With rev-vdW-DF2, we obtain for ZrMo₂O₈ (space group P-3m1) (-2% uniaxial strain along [11-20]) (remark: doubtful) an effective mass of electrons of 0.87 m₀.
With PBEsol, we obtain for ZnGaAlS₄ (space group I-4) an effective mass of electrons of 0.25 m₀.